First-principles data

According to r²SCAN, V_O containing one H in amorphous In_3Al_1Zn_2O_x (defect charge +1, H bridging two In at 1.91 and 2.20 Å, H to nearest O 2.95 Å) (remark: a learned potential made the glass; this method's wavenumbers just missed their lab check) has a highest harmonic wavenumber of H of 1139 cm-1 and a Bader charge of H of -0.46 e.

At the HSE level, the H–O complex (H_i–O_i) in zinc blende SiGe (chemically ordered alloy, total spin moment of 0 μ_B in the +1 charge state and 1 μ_B in the 0 charge state, with the +1 state in a metastable geometry) (remark: one charge is never the lowest (negative U); such barriers missed their lab check, and real ones can be far lower) shows a classical capture barrier from the configuration-coordinate curves (hole capture at charge 0) of 0.00 eV and a Marcus capture barrier (hole capture at charge 0) of 0.00 eV.